## non-crystalline Si3N4 with 4.3 surface NH2 and 4.3 surface NH per square nanometer, reaction N-H* + MoCl5 → N-MoCl4* + HCl at a full inhibitor layer of 1,2-ethanedithiol (bound by ethanedithiol + NH2* → C2H5S2* + NH3; 3.4 per nm²), less one molecule per cell,, 1.16 nm² cell
optB88-vdW//r2SCAN+rVV10 results
remark: not checked against measurements; an unconfirmed saddle; its edge-sharing tetrahedra may be unusually reactive; one patch of a glass that a learned potential made; the reference layer relaxed to a lower form; the slab has a lower form
E_TS relative to the separated reactants: -0.19 eV
activation energy from the adsorbed state: 1.23 eV
increase in TS energy caused by the inhibitor, relative to the uninhibited surface, each at its best site: 0.83 eV

## OH-terminated amorphous SiO2 (4.1 OH nm⁻²), reaction [C4H12NSi]* + Mo(CO)6 → [C4H12NSi]Mo(CO)5* + CO at a full inhibitor layer of bis(dimethylamino)dimethylsilane (bound by SiMe2(NMe2)2 + H* → SiC4H12N* + C2H7N; 2.1 per nm²), less one molecule per cell,, 1.45 nm² cell
rev-vdW-DF2//r2SCAN+rVV10 results
remark: not checked against measurements; an unconfirmed saddle; one patch of a glass that a learned potential made; the reference layer relaxed to a lower form; the slab has a lower form
E_TS relative to the separated reactants: 1.26 eV
activation energy from the adsorbed state: 1.76 eV

## bare tungsten(110), reaction Hf(OtBu)4 → Hf(OtBu)3* + OtBu* (Hf(OtBu)4 = tetrakis(tert-butoxo)hafnium) at a full inhibitor layer of acetic acid (bound by AcOH → C2H3O2* + ½ H2; 7.4 per nm²), less one molecule per cell,, 1.48 nm² cell
r2SCAN+rVV10 results
remark: not checked against measurements; from a constrained structure, not a true saddle; the inhibitors move aside, over an unknown barrier
E_TS relative to the separated reactants: 4.79 eV
activation energy from the adsorbed state: 5.43 eV
increase in TS energy caused by the inhibitor, relative to the uninhibited surface, each at its best site: 7.69 eV

## bare Ru(0001), reaction Hf(NEtMe)4 → C12H31HfN4* + H* (by C-H scission; Hf(NEtMe)4 = tetrakis(ethylmethylamido)hafnium) at a full inhibitor layer of (dimethylamino)trimethylsilane (bound by SiMe3(NMe2) → SiC5H14N* + ½ H2; 1.9 per nm²), less one molecule per cell,, 1.57 nm² cell
r2SCAN+rVV10 results
remark: not checked against measurements; an unconfirmed saddle; the inhibitors move aside, over an unknown barrier
E_TS relative to the separated reactants: -2.38 eV
activation energy from the adsorbed state: 0.45 eV
increase in TS energy caused by the inhibitor, relative to the uninhibited surface, each at its best site: 1.08 eV

## amorphous Al2O3 with 7.2 OH per nm², reaction O-H* + MoCl5 → O-MoCl4* + HCl at a full inhibitor layer of butyl(dimethylamino)dimethylsilane (bound by SiMe2(nBu)(NMe2) + H* → SiC6H15* + C2H7N; 2.7 per nm²), 1.11 nm² cell
optB88-vdW//r2SCAN+rVV10 results
remark: not checked against measurements; a higher saddle may lie on the way; from a constrained structure, not a true saddle; one patch of a glass that a learned potential made; the slab has a lower form
E_TS relative to the separated reactants: 2.46 eV
activation energy from the adsorbed state: 3.29 eV
increase in TS energy caused by the inhibitor, relative to the uninhibited surface, each at its best site: 3.69 eV

## bare copper(111), reaction Hf(MeCp)2Me(OMe) → Hf(MeCp)2(OMe)* + Me* (Hf(MeCp)2Me(OMe) = methoxo(methyl)bis(methylcyclopentadienyl)hafnium) at a full inhibitor layer of butanethiol (bound by BuSH → C4H9S* + ½ H2; 6.1 per nm²), less one molecule per cell,, 1.48 nm² cell
rev-vdW-DF2//r2SCAN+rVV10 results
remark: not checked against measurements; a lower path may exist; a surface atom is drawn up, over an unknown barrier; an unconfirmed saddle
E_TS relative to the separated reactants: 2.51 eV
activation energy from the adsorbed state: 3.10 eV
increase in TS energy caused by the inhibitor, relative to the uninhibited surface, each at its best site: 2.80 eV

## OH-terminated amorphous HfO2 (6.7 OH nm⁻²), reaction [C5H7O2]* + Hf(MeCp)2Me(OMe) → Me* + [C5H7O2]Hf(MeCp)2(OMe)* (Hf(MeCp)2Me(OMe) = methoxo(methyl)bis(methylcyclopentadienyl)hafnium) at a full inhibitor layer of acetylacetone (enol) (bound by Hacac + OH* → C5H7O2* + H2O; 3.3 per nm²), less one molecule per cell,, 1.19 nm² cell
ωB97M-V//r2SCAN+rVV10 results
remark: not checked against measurements; one patch of a glass that a learned potential made
E_TS relative to the separated reactants: 1.51 eV
activation energy from the adsorbed state: 2.49 eV